Simulation summary

Ta3Nb2CrC6 in P3m1, -3% uniaxial strain along [1-100] / r2SCAN / magnetic moment 0.2 μB per atom
NpGa₃ in P4/mmm, No. 123 / HSEsol (remark: not the ground state) / magnetic moment 0.0 μB per atom
W5Ta4Co in P4/mmm, on the lattice of Nb5Ta4Co / PBEsol / magnetic moment 0.2 μB per atom
Ni3In in P63/mmc / mBEEF / magnetic moment 0.3 μB per atom